DFT results

r2SCAN run on amorphous InGaZnO4 quenched at 270 K/ps, O atom (bonded to 1 Ga and 3 Zn; 3.92 Å from the defect) at interstitial H (charge -1; as H on metal; nearest metals Ga at 1.7 Å, In at 2.3 Å, Ga at 2.5 Å, Ga at 2.6 Å and Zn at 3.1 Å) (remark: not checked against measurements; a learned potential made the glass; usually not the lowest form at this charge; without the cell's charged background, about 0.2 eV higher per unit of positive charge; with the core hole its sign may differ) finished: ΔEB(O 1s, initial state) with respect to the pristine-film O average = 0.23 eV, initial-state O 1s core-level binding energy shift relative to the same atom in the defect-free structure = -0.01 eV